First-principles data

1. GaAs (P4_2/mnm), (100) slab, t_film = 17.3 Å: DFT (LDA) (remark: doubtful: it includes the strain energy of another functional's geometry) surface energy 0.5 J/m² [measured: GaAs (F-43m): surface energy 0.73 J/m² (single crystal, (110) face, indentation bend fracture)]
2. Mg4Sc3Ag (P4/mmm), (110) slab, t_film = 9.8 Å: HISS (remark: doubtful: it includes the strain energy of another functional's geometry) surface energy 1.1 J/m²
3. Zr3Au (P4/mmm), (110) slab, t_film = 4.5 Å: HISS+SOC (remark: doubtful: it includes the strain energy of another functional's geometry) surface energy 1.6 J/m²
4. HfGaAl (P4/nmm), (100) slab, t_film = 9.6 Å: DFT (LDA) surface energy 1.9 J/m²
5. HfAgGe2 (P4/nmm), (101) slab, t_film = 3.6 Å: SevenNet-l3i5 (machine-learned potential) surface energy 1.3 J/m²
6. filled β-Mn-type Mo3Pd2N, (001) slab, t_film = 8.5 Å: DFT-HSE06 (remark: doubtful: it includes the strain energy of another functional's geometry) surface energy 2.7 J/m²
7. YCu4Zn2 (I4/mmm), (100) slab, t_film = 12.7 Å: DFT-PBEsol surface energy 1.6 J/m²
8. InMnF3 (C2/m), (100) slab, t_film = 10.8 Å: r²SCAN+rVV10 (remark: not the ground state; doubtful: it includes the strain energy of another functional's geometry) surface energy 0.3 J/m²
9. Sr3Bi2 (P-3m1), (11-20) slab, t_film = 14.1 Å: DFT-HSE06 surface energy 0.5 J/m²
10. Ti3V2N4 (C2/m), (001) slab, t_film = 12.4 Å: PET-OMAD-S (machine-learned potential) surface energy 2.2 J/m²
11. Ca3PbH2 (Cmcm), (110) slab, t_film = 13.9 Å: DFT-PBEsol surface energy 0.9 J/m²
12. HfCoSi (P4/nmm), (100) slab, t_film = 5.5 Å: BEEF-vdW (remark: doubtful: it includes the strain energy of another functional's geometry) surface energy 2.6 J/m²
13. Mg4TiPt5 (P4/mmm), (110) surface, 4.1 Å film: r²SCAN+SOC (remark: doubtful: it includes the strain energy of another functional's geometry) surface energy 1.5 J/m²
14. PbBrI (Pnma), (010) slab, t_film = 11.2 Å: PBEsol+D3(BJ) (remark: doubtful: it includes the strain energy of another functional's geometry) surface energy 0.5 J/m²
15. InSbTe2 (R-3m), (10-10) surface, 3.8 Å film: WC (remark: doubtful: it includes the strain energy of another functional's geometry) surface energy 0.5 J/m²
16. Sc3Pt2Ga3 (P-62m), (10-10) surface, 12.2 Å film: DFT-r2SCAN surface energy 1.6 J/m²
17. W2RuSe4 (P-1), (001) slab, t_film = 13.4 Å: PET-OMAD-S (machine-learned potential) surface energy 0.2 J/m²
18. Sr2HfBiO6 (P2_1/c), (010) slab, t_film = 11.9 Å: WC (remark: doubtful: it includes the strain energy of another functional's geometry) surface energy 0.9 J/m²
19. RuNi2Cu2 (R-3m), (10-11) surface, 6.6 Å film: DFT-PBEsol surface energy 2.5 J/m²
20. BaScAuS3 (P2_1/m), (010) slab, t_film = 9.8 Å: DFT-HSE06 surface energy 0.4 J/m²
21. MgLaSi2 (I4_1/amd), (110) slab, t_film = 4.5 Å: vdW-DF (remark: doubtful: it includes the strain energy of another functional's geometry) surface energy 1.0 J/m²
22. MgSc3In2 (P-3m1), (10-10) slab, t_film = 8.6 Å: r²SCAN+D3(BJ) surface energy 1.5 J/m²
23. BeP2 (P2_1/c), (001) slab, t_film = 10.3 Å: DFT-HSE06 surface energy 1.2 J/m²
24. CaPdCuGa2 (I-4m2), (100) surface, 4.2 Å film: PET-MAD-S 1.6 (machine-learned potential) surface energy 1.0 J/m²